{"formula": "trigonal Ti4Ga2CO", "sg": "P-3m1", "xc": "r2SCAN meta-GGA", "mean Bader basin volume (Ti) [Å³]": 10.1, "mean Bader basin volume (Ga) [Å³]": 21.0, "mean Bader basin volume (C) [Å³]": 12.6, "mean Bader basin volume (O) [Å³]": 10.4}
{"formula": "monoclinic Hf2Co", "sg": "C2/m", "xc": "r2SCAN meta-GGA", "mean Bader basin volume (Hf) [Å³]": 17.6, "mean Bader basin volume (Co) [Å³]": 18.8}
{"formula": "orthorhombic HoAuAl", "sg": "Pnma", "xc": "r2SCAN meta-GGA", "mean Bader basin volume (Ho) [Å³]": 16.5, "mean Bader basin volume (Au) [Å³]": 33.6, "mean Bader basin volume (Al) [Å³]": 11.0}
{"formula": "monoclinic Ca3IrZn", "sg": "P21/c", "xc": "r2SCAN meta-GGA", "mean Bader basin volume (Ca) [Å³]": 16.7, "mean Bader basin volume (Ir) [Å³]": 42.8, "mean Bader basin volume (Zn) [Å³]": 37.9}
{"formula": "triclinic CuCrO3", "sg": "P-1", "xc": "r2SCAN+U", "mean Bader basin volume (Cu) [Å³]": 9.1, "mean Bader basin volume (Cr) [Å³]": 7.0, "mean Bader basin volume (O) [Å³]": 11.4}
{"formula": "hexagonal MnNiSi", "sg": "P-62m", "xc": "r2SCAN meta-GGA", "mean Bader basin volume (Mn) [Å³]": 10.7, "mean Bader basin volume (Ni) [Å³]": 12.3, "mean Bader basin volume (Si) [Å³]": 13.1}
{"formula": "tetragonal Zr10MoBi5", "sg": "I422", "xc": "r2SCAN meta-GGA", "mean Bader basin volume (Zr) [Å³]": 18.6, "mean Bader basin volume (Mo) [Å³]": 25.5, "mean Bader basin volume (Bi) [Å³]": 31.5}
{"formula": "orthorhombic Sr3Pt4Al4", "sg": "Cmcm", "xc": "r2SCAN meta-GGA", "mean Bader basin volume (Sr) [Å³]": 20.0, "mean Bader basin volume (Pt) [Å³]": 38.6, "mean Bader basin volume (Al) [Å³]": 7.8}
{"formula": "tetragonal LiSc3Ru2", "sg": "P4/mmm", "xc": "r2SCAN meta-GGA", "mean Bader basin volume (Li) [Å³]": 4.4, "mean Bader basin volume (Sc) [Å³]": 16.8, "mean Bader basin volume (Ru) [Å³]": 29.0}
{"formula": "tetragonal KBa2AcF8", "sg": "I-4m2", "xc": "r2SCAN meta-GGA", "mean Bader basin volume (K) [Å³]": 19.1, "mean Bader basin volume (Ba) [Å³]": 24.1, "mean Bader basin volume (Ac) [Å³]": 21.6, "mean Bader basin volume (F) [Å³]": 16.5}
{"formula": "orthorhombic Mg6Ag5In", "sg": "Immm", "xc": "r2SCAN meta-GGA", "mean Bader basin volume (Mg) [Å³]": 6.4, "mean Bader basin volume (Ag) [Å³]": 30.5, "mean Bader basin volume (In) [Å³]": 33.0}
{"formula": "tetragonal Pd2Pt4In2B", "sg": "I4/mmm", "xc": "r2SCAN meta-GGA", "mean Bader basin volume (Pd) [Å³]": 15.6, "mean Bader basin volume (Pt) [Å³]": 18.2, "mean Bader basin volume (In) [Å³]": 14.4, "mean Bader basin volume (B) [Å³]": 5.2}
{"formula": "tetragonal Y5Al2Te", "sg": "I4/mcm", "xc": "r2SCAN meta-GGA", "mean Bader basin volume (Y) [Å³]": 20.9, "mean Bader basin volume (Al) [Å³]": 34.8, "mean Bader basin volume (Te) [Å³]": 41.7}
{"formula": "tetragonal magnesium gallium selenide", "sg": "I-42m", "xc": "r2SCAN+rVV10", "mean Bader basin volume (Mg) [Å³]": 6.8, "mean Bader basin volume (Ga) [Å³]": 14.6, "mean Bader basin volume (Se) [Å³]": 34.5}
{"formula": "monoclinic KLa(NH2)4", "sg": "C2/c", "xc": "r2SCAN meta-GGA", "mean Bader basin volume (K) [Å³]": 21.4, "mean Bader basin volume (La) [Å³]": 20.5, "mean Bader basin volume (N) [Å³]": 20.6, "mean Bader basin volume (H) [Å³]": 5.6}
{"formula": "tetragonal Mg4RhIn3", "sg": "P4/mmm", "xc": "r2SCAN meta-GGA", "mean Bader basin volume (Mg) [Å³]": 7.1, "mean Bader basin volume (Rh) [Å³]": 30.2, "mean Bader basin volume (In) [Å³]": 35.2}